Calculated properties

[MACE-MPA-0 (machine-learned potential)] TaWTiN3 (No. 189): shear sound speed (polycrystalline) = 2.463 km s⁻¹, θD from the mean sound velocity = 378.6 K